{"formula": "Si_C near the nitrided SiO2/4H-SiC(11-20) heterointerface", "case": "on the 4H-SiC side, 3.8 Å from interface 2, site with 4 Si nearest neighbors", "xc": "HSE06", "remark": "one site in one model; this method missed its lab check", "ε_vert(+1 → 0) − E_VBM of 4H-SiC [eV]": 0.96, "relaxation energy after the vertical transition from charge +1 to 0 [eV]": 0.51, "ε_vert(0 → +1) − E_VBM of 4H-SiC [eV]": 0.01, "relaxation energy after the vertical transition from charge 0 to +1 [eV]": 0.44, "mass-weighted displacement ΔQ between charge states +1 and 0 [amu^½ Å]": 1.1}